Calculated properties

Calculations on Al silicate Al-O scission by OH⁻ (Al(OH)2(H2O)-OSi(OH)3 cluster, aqueous phase) (with 3 extra water molecules treated explicitly, 1 mol L⁻¹ etchant, via hydrolysis) with ωB97M-V/SMD//B3LYP-D4 (remark: this method missed its lab check; includes the metal's uptake of water; the metal may hold too few waters; forms with a further bridge, which can be much lower, were left out) yield a reactant-complex free energy at 25 °C, referenced to the free reactants of -74.2 kJ mol⁻¹, a G(TS) − ΣG(isolated reactants) for Al–O bond cleavage at 25 °C of -21.9 kJ mol⁻¹ and a ΔG(separated reactants → product complex) at 25 °C of -56.2 kJ mol⁻¹.
Calculations on H3PO4 etching of the B–N bond of B(NH2)2–NHB(NH2)2 in water, a cluster representation of boron nitride (microsolvated by 3 extra waters, 1 mol/L etchant, associative route) with PBE0-D3(BJ)/SMD//B3LYP-D4 (remark: this method missed its lab check) yield a reactant-complex free energy at 25 °C, referenced to the free reactants of -9.7 kJ mol⁻¹, a ΔG_TS1 referenced to the separate reactants (B–O bond making and H transfer, T = 25 °C) of 18.1 kJ mol⁻¹, a ΔG of the first intermediate (adduct) vs. separated reactants at 25 °C of -60.5 kJ mol⁻¹, a G(TS2) − G(separated reactants) for H transfer at 25 °C of -49.5 kJ mol⁻¹, a free energy of intermediate 2 (an adduct) with respect to the isolated reactants at 25 °C of -49.5 kJ mol⁻¹ and a G(TS3, H transfer) − G(isolated reactants) at 25 °C of -46.3 kJ mol⁻¹.
Calculations on the aqueous cleavage of the Ga-N bond of Ga(NH2)2(NH3)-NHGa(NH2)2(NH3) (a cluster model of GaN) by HF2⁻ (3 further explicit waters, etchant at 1 mol/L, a path on which the metal first binds the new group) with ωB97M-V/SMD//B3LYP-D4 (remark: this method missed its lab check; includes the metal's uptake of water; the metal may hold too few waters; forms with a further bridge, which can be much lower, were left out) yield a reactant-complex free energy at 25 °C, referenced to the free reactants of -118.7 kJ mol⁻¹, a first transition-state free energy referenced to the reactants at infinite separation (gallium–fluorine bond formation, 25 °C) of -83.6 kJ mol⁻¹, a ΔG of the intermediate vs. separated reactants (bond intact, new ligand other than H2O on the metal, 25 °C) of -104.8 kJ mol⁻¹, a free energy of the second transition state (Ga–N bond breaking) relative to the isolated reactants at 25 °C of -66.3 kJ mol⁻¹ and a ΔG(separated reactants → product complex) at 25 °C of -111.1 kJ mol⁻¹.
With PBE0-D3(BJ)/SMD//B3LYP-D4, we obtain for the aqueous cleavage of the Ge-Ge bond of Ge(GeH3)(OH)F-GeH3 (a cluster model of germanium) by F⁻ (3 further explicit waters, etchant at 1 mol/L, associative path) (remark: this method missed its lab check) a reactant-complex free energy at 25 °C, referenced to the free reactants of 24.5 kJ mol⁻¹, a first transition-state free energy referenced to the reactants at infinite separation (germanium–fluorine bond formation, 25 °C) of 27.2 kJ mol⁻¹, a ΔG of the first intermediate (adduct) vs. separated reactants at 25 °C of 22.3 kJ mol⁻¹, a Gibbs energy of the second transition state relative to the separated reactants (Ge-O forms and Ge-Ge breaks, 25 °C) of 133.2 kJ/mol, a Gibbs free energy of the second intermediate (bond cleaved, new group on the central atom) relative to the separated reactants at 25 °C of 113.5 kJ mol⁻¹ and a G(TS3, H transfer) − G(isolated reactants) at 25 °C of 118.3 kJ mol⁻¹.
With PBE0-D3(BJ)/SMD//B3LYP-D4, we obtain for Si–Ge bond cleavage in SiH(GeH3)(OH)-GeH3 (a cluster model of SiGe) by HF together with H3O⁺ in aqueous solution (associative route in 1 M pre-associated etchant with 3 extra explicit solvent waters) (remark: this method missed its lab check) a reactant-complex free energy at 25 °C, referenced to the free reactants of 16.9 kJ mol⁻¹, a ΔG_TS1 vs. isolated reactants (Si–F bond making plus 2 H transfers, T = 25 °C) of 49.6 kJ mol⁻¹, a free energy ΔG of the reaction intermediate referenced to infinitely separated reactants (adduct, 25 °C) of 26.7 kJ mol⁻¹, a Gibbs free energy of TS2 (Si–Ge bond cleavage with 2 H transfers) relative to the separated reactants at 25 °C of 97.8 kJ mol⁻¹ and a ΔG(separated reactants → product complex) at 25 °C of -67.9 kJ mol⁻¹.
With PBE0-D3(BJ)/SMD//B3LYP-D4, we obtain for the Si-H bond cleavage of cluster SiH2(GeH3)-H (SiGe model) by acid hydrolysis, H3O⁺(aq) (3 extra explicit H2O, [etchant] = 1 M, direct route, no adduct) (remark: this method missed its lab check; probably too high, as the hydronium must stay beside the bond) a reactant-complex free energy at 25 °C, referenced to the free reactants of 30.2 kJ mol⁻¹, a Gibbs free energy of activation for Si–O bond formation, Si–H bond cleavage and 3 H transfers at 25 °C relative to the separated reactants of 126.0 kJ mol⁻¹ and a ΔG(separated reactants → product complex) at 25 °C of -7.2 kJ mol⁻¹.
With DLPNO-CCSD(T)/CBS//B3LYP-D4 plus ωB97M-V/SMD solvation, we obtain for the aqueous oxidation of the Si-P bond of SiH2(OH)-PH2 (a cluster model of phosphorus-doped silicon) by H2O2 with HF (3 further explicit waters, etchant at 1 mol/L, its parts already together, multistep oxidation) (remark: this method missed its lab check) a reactant-complex free energy at 25 °C, referenced to the free reactants of 23.9 kJ mol⁻¹, a ΔG_TS1 vs. isolated reactants (Si–O bond making plus 2 H transfers, T = 25 °C) of 56.4 kJ mol⁻¹, a free energy ΔG of the reaction intermediate referenced to infinitely separated reactants (adduct, 25 °C) of 46.4 kJ mol⁻¹, a ΔG_TS2 relative to the separated reactants, concerted P-O formation, Si-P and O-O scission and 3 H transfers, 25 °C of 85.4 kJ mol⁻¹ and a ΔG(separated reactants → product complex) at 25 °C of -434.2 kJ mol⁻¹.
Calculations on the aqueous cleavage of the Si-Si bond of SiH2-Si on an edge of a ten-atom cage cut from silicon and capped with H, as on a (100) face (a cluster model of silicon) by HF2⁻ with NH4⁺ (3 further explicit waters, etchant at 1 mol/L, its parts already together, associative path) with ωB97M-V/SMD//B3LYP-D4 (remark: this method missed its lab check) yield a reactant-complex free energy at 25 °C, referenced to the free reactants of 25.0 kJ mol⁻¹, a ΔG_TS1 vs. isolated reactants (Si–F bond making plus 2 H transfers, T = 25 °C) of 76.7 kJ mol⁻¹, a ΔG of the first intermediate (adduct) vs. separated reactants at 25 °C of 61.5 kJ mol⁻¹, a Gibbs free energy of the second intermediate (bond cleaved, new group on the central atom) relative to the separated reactants at 25 °C of 88.8 kJ mol⁻¹, a G(TS3, H transfer) − G(isolated reactants) at 25 °C of 97.5 kJ mol⁻¹ and a ΔG(separated reactants → product complex) at 25 °C of -47.1 kJ mol⁻¹.